First-principles data

When Cu1 O1 Ti3 in Cmcm is calculated with r²SCAN, the volume-specific absorption cross-section σ_abs/V of a small sphere in H₂O (400–700 nm) is 15 μm²/μm³ and the volume-specific absorption cross-section σ_abs/V of a small sphere in H₂O (700–1350 nm) is 4.1 μm²/μm³. When Ce1 Cs2 La1 Se4 in P-3m1 is calculated with r2SCAN+rVV10, the Bader partial charge averaged over Cs sites is 0.77 e, the Bader partial charge averaged over La sites is 1.86 e, the Bader partial charge averaged over Ce sites is 1.82 e and the Bader partial charge averaged over Se sites is -1.31 e.